First-principles data

compound & symmetry & case & functional & remark & result \\
\hline
Ga2CS & R3m & - & r2SCAN+rVV10 & - & E_form -0.19 eV per atom \\
CrMn2ScN & P4/mmm & - & PET-OMat-S (machine-learned potential) & - & G_VRH 70.93 GPa; Hill-averaged Young's modulus 183.7 GPa; elastic modulus C11 262.5 GPa; elastic modulus C12 100.6 GPa; elastic modulus C13 93.86 GPa; elastic modulus C33 240.8 GPa \\
Fe2MnNi2 & R-3m & - & PBEsol & doubtful & D(E) averaged from about 0.2 eV below to about 0.2 eV above EF 1.259 states/eV per atom; spin polarization near EF -22.17 %; largest atomic spin magnetic moment 1.332 Bohr magnetons \\
TaS2 & - & sheet & PET-MAD-S 1.6 (machine-learned potential) & without LO-TO splitting & highest-frequency Γ mode without LO–TO splitting 363 cm-1 \\